Computed values

PBEsol, with the gap widened to HSE06's predicts that molybdenite (molybdenum disulphide) (P63/mmc) (carriers: electrons) has an ε_∞ (scissor-corrected to the HSE06 gap) of 10.9 and a static permittivity ε_s (HSE06-corrected band gap) of 11.0.

DFT (r2SCAN) predicts that Ge31Si (P-4m2) has a volume per atom of 22.7 Å³ per atom.

DFT (r2SCAN) predicts that Na7Sr8Mg9 (P-3m1) has a percentage of the positive CTE contribution offset by negative-Grüneisen modes at 300 K (r2SCAN) of 2 %, a r2SCAN full-QHA average linear CTE at 300 K of 29.5 10⁻⁶/K and an adiabatic temperature change with pressure dT_ad/dP (300 K, r2SCAN) of 21.4 K/GPa.

DFT (r2SCAN) gives the (110) surface of CdTiN2 (Pna21) (remark: may be polar) a surface energy γ of 1.66 J/m².

Meep, on r2SCAN with the gap of HSE06 gives KTaSb2O6 (P-3m1) a wire grid polariser extinction ratio (ER) at 193 nm of 31.3 dB and a TM transmittance of the wire grid at 193 nm of 29 %.

DFT (r2SCAN) predicts that MgZr2N3 (Immm) has a reflectance difference between polarizations at 633 nm of 72 points, an average interband ε_2 from 800 to 2500 nm of 0.7, a mean absorption cross section per unit volume of a small sphere in water at wavelengths from 700 to 1350 nm of 19.8 μm² per μm³ and a mean absorption cross section per unit volume of a small sphere in water at wavelengths from 400 to 700 nm of 16.6 μm² per μm³.

r2SCAN's bands fitted to HSE06's (with spin-orbit coupling) gives CdSnO3 (Pnma) (temperature: 300, bands: hse06, carriers: electrons, doping: 19) a SOC-included HSE06 gap of the input bands of 2.57 eV.

r2SCAN+rVV10 gives the (102) facet of Na7SBr2 (P4/mmm) a surface energy γ of 0.15 J/m².